According to r2SCAN meta-GGA, an O atom (bonded to 1 Ga and 3 Zn; 3.37 Å from the defect) at an O vacancy with one H 2.9 Å away (charge -1; as H on metal; the missing O was bonded to 1 Ga and 3 Zn; the metals nearest to the vacant site are Zn at 1.7 Å, Ga at 1.7 Å, Zn at 1.7 Å, Zn at 2.6 Å and Zn at 2.9 Å) in amorphous 1:3:6 indium-gallium-zinc oxide (remark: not checked against measurements; a learned potential made the glass; metals trap two of the electrons, and in HSE06 such forms are almost never as stable as charge +1; without the cell's charged background, about 0.2 eV higher per unit of positive charge; with the core hole its sign may differ) has an initial-state O 1s core-level binding energy shift relative to the O average in the defect-free film of 0.68 eV and a defect-induced initial-state shift in the O 1s binding energy of the same atom of 0.08 eV.